At the LAK level, tetragonal FePtPd6 (P4/mmm) shows a DOS near EF (about ±0.2 eV) of 0.780 states/eV per atom, a spin polarization near EF of -60.20 % and a largest on-site spin moment of 3.529 μ_B.
According to WC, monoclinic Sn2SiC (Cm) has a DOS near EF (about ±0.2 eV) of 0.162 states/eV per atom.
At the PBEsol+SOC level, gray tin (Sn) (+1.5% biaxial strain in the (001) plane, other dimensions held) shows a DOS near EF (about ±0.2 eV) of 0.093 states/eV per atom.
According to DFT (PBE), BiSbSeTe2 (Imm2) (+1.5% uniaxial strain along [100]) has a DOS near EF (about ±0.2 eV) of 0.642 states/eV per atom, an E_strain of 0.089 meV atom⁻¹ and an applied uniaxial stress (σ > 0 for tension) of 0.223 GPa.
At the DFT (r2SCAN) level, monoclinic Zr5C2N3 (C2/m) (+1.5% uniaxial strain along [100], other dimensions held) shows a DOS near EF (about ±0.2 eV) of 0.271 states/eV per atom, an E_strain of 3.949 meV atom⁻¹ and an applied uniaxial stress (σ > 0 for tension) of 6.863 GPa.
At the LAK level, orthorhombic Mo2Ru5Co (Amm2) shows a DOS near EF (about ±0.2 eV) of 0.777 states/eV per atom.
According to DFT (r2SCAN), hcp Y (P6_3/mmc) has a DOS near EF (about ±0.2 eV) of 1.865 states/eV per atom.
At the DFT (PBE) level, hexagonal Lu3NiGa5 (P-62m) (+1% uniaxial strain along [0001], other dimensions held) shows a DOS near EF (about ±0.2 eV) of 0.274 states/eV per atom, an E_strain of 0.893 meV atom⁻¹ and an applied uniaxial stress (σ > 0 for tension) of 1.640 GPa.
According to WC, Ta3NbC4 (C2/m) (+1.6% uniaxial strain along [010]) has a DOS near EF (about ±0.2 eV) of 0.342 states/eV per atom.
According to optB88-vdW, hexagonal NbP (P-6m2) has a DOS near EF (about ±0.2 eV) of 0.296 states/eV per atom, a polycrystalline shear modulus in the Voigt-Reuss-Hill approximation of 108.9 GPa, a polycrystalline Young's modulus (Hill) of 271.9 GPa, a stiffness matrix element C11 of 256.2 GPa, a stiffness matrix element C12 of 111.2 GPa and a stiffness matrix element C13 of 135.9 GPa.
According to DFT (LDA), rhombohedral Al2Se2Te (R-3m) has a DOS near EF (about ±0.2 eV) of 0.183 states/eV per atom.
At the DFT (PBEsol) level, tetragonal RuSi2 (I4/mmm) (on the lattice of RuAl2) shows a DOS near EF (about ±0.2 eV) of 0.769 states/eV per atom and an average Fermi velocity of 4.498 10⁵ m/s.
At the MS2 level, hexagonal PtPdGe (P-62m) shows a DOS near EF (about ±0.2 eV) of 0.222 states/eV per atom.
At the rev-vdW-DF2 level, InTaSe4 (P-6m2) shows a DOS near EF (about ±0.2 eV) of 0.812 states/eV per atom.
According to r²SCAN+rVV10, tetragonal Ru2PtNi (P4/mmm) (+1.2% uniaxial strain along [100]) has a DOS near EF (about ±0.2 eV) of 1.540 states/eV per atom and an average Fermi velocity of 3.272 10⁵ m/s.
At the WC level, W3MoN4 (Pmm2) shows a DOS near EF (about ±0.2 eV) of 0.515 states/eV per atom.
At the AM05 level, orthorhombic AuAg3In3Ga (Amm2) (-1% biaxial strain in the (010) plane) shows a DOS near EF (about ±0.2 eV) of 0.307 states/eV per atom, an E_strain of 1.720 meV atom⁻¹ and an average in-plane stress (tensile positive) of -1.025 GPa.
According to PW91, orthorhombic NbSiO4 (Cmmm) has a DOS near EF (about ±0.2 eV) of 0.209 states/eV per atom.
At the DFT (r2SCAN) level, Zr2Si3C3Sn2 (P3m1) shows a DOS near EF (about ±0.2 eV) of 0.497 states/eV per atom.
According to DFT (PBE), rhombohedral CdMnAsCl (R3m) (+1% biaxial strain in the (10-10) plane) (remark: not the ground state) has a DOS near EF (about ±0.2 eV) of 0.400 states/eV per atom, an average Fermi velocity of 2.742 10⁵ m/s, a spin polarization near EF of -45.12 %, a largest on-site spin moment of 4.140 μ_B, an E_strain of 0.612 meV atom⁻¹ and an average in-plane stress (tensile positive) of 0.414 GPa.
According to DFT (PBEsol), Mo2PtNiSi4 (Pm) (on the lattice of Ti2PtNiSi4) has a DOS near EF (about ±0.2 eV) of 0.798 states/eV per atom.
At the DFT (PBE) level, orthorhombic SbGaAlP3 (Imm2) shows a DOS near EF (about ±0.2 eV) of 0.323 states/eV per atom.
At the DFT (PBE) level, orthorhombic Pd2GeSi (Pmc2_1) (+0.75% shear strain between [001] and [010]) shows a DOS near EF (about ±0.2 eV) of 0.254 states/eV per atom, an E_strain of 0.237 meV atom⁻¹ and a shear stress of 0.623 GPa.
At the SCAN level, hexagonal Pt2Sn (P6_3/mmc) (at 10 GPa) shows a DOS near EF (about ±0.2 eV) of 0.375 states/eV per atom.